Calculated properties

With r²SCAN+rVV10, we obtain for a (001)-oriented LiNiP surface (P4/nmm, no. 129) (no spin) a surface energy σ of 0.65 J m⁻². With PBE, we obtain for a (110)-oriented HfRe surface (Pm$\bar{3}$m, no. 221) a surface energy σ of 2.51 J m⁻².